Compound	System	Functional	Remark	Core-level O 1s binding energy (from the vacuum level of the adsorbate-free surface, calibrated to one measured line) [eV]	Core-level O 1s binding-energy shift (relative to the substrate's own line) [eV]
bare monoclinic HfO2(001)	surface O atom (bonded to 2 Hf, and to B of the adsorbate; 0.1 Å above the adsorbate-free surface's top heavy atom; one of 2 alike) beside reacted BF3 (split into BF2 (on Hf and O) and F (on Hf)), coverage 0.95 per nm²	PBEsol ΔSCF on r²SCAN+rVV10 geometries	its lab check passed, but had no case like this; the surface is metastable, as it has a lower form; other products may be lower	536.81	0.63